First-principles data

At the r2SCAN+rVV10 level, Ni₂PdBr₆ (C2/m, No. 12) shows a calculated least direct gap of 1.12 eV.

According to HSE06 hybrid DFT, NaLiBa₂F₆ (Cmc2₁, No. 36) has a calculated least direct gap of 8.23 eV.

According to HSE06 hybrid DFT, Ba3Tm4O9 (R3) (remark: 4f levels left out) has a calculated least direct gap of 5.19 eV.

At the HSE06 hybrid DFT level, TlZn₃PTe₃ (R3m, No. 160) shows a calculated least direct gap of 0.87 eV.

According to r2SCAN+U, PbMnF₆ (R3̄, No. 148) has a calculated least direct gap of 0.60 eV.

According to HSE06 hybrid DFT, Sr₂AuAs (Fm3̄m, No. 225) has a calculated least direct gap of 1.07 eV.

According to r2SCAN meta-GGA, La₄Mn₂P₂O₅ (P4̄m2, No. 115) has a calculated least direct gap of 0.99 eV.

According to HSE06 hybrid DFT, Sn₂IF₃ (Cmcm, No. 63) has a calculated least direct gap of 3.45 eV.